Calculated properties

amorphous InGaZnO4 (cooled at 3 K/ps), O atom (neighbours Ga at 1.84 Å (which has 3 O), Zn at 1.93 Å (4 O), In at 2.10 Å (6 O); 3.04 Å from the defect) at an O vacancy (charge +1; the missing O was bonded to 2 Ga and 1 Zn; nearest metals Ga at 1.6 Å, Zn at 1.7 Å, Ga at 2.1 Å, Zn at 3.6 Å and Zn at 3.6 Å) by HSE06 on r2SCAN geometries (remark: a learned potential made the glass; this form is never the stable one in HSE06) -> net s spin on the atom (in its PAW sphere) 0.005 electrons, net p spin on the atom (in its PAW sphere) 0.053 electrons